Task: estimate the r²SCAN+rVV10 result for Tl2ZnCl4 (P21/m).
Answer: band centre from the valence band top (filled shells, Cl 3p) -1.80 eV

Task: estimate the r2SCAN meta-GGA result for Ti3Fe8Pt (No. 156).
Answer: magnetisation 1.18 T and spin polarisation at Fermi level -33 %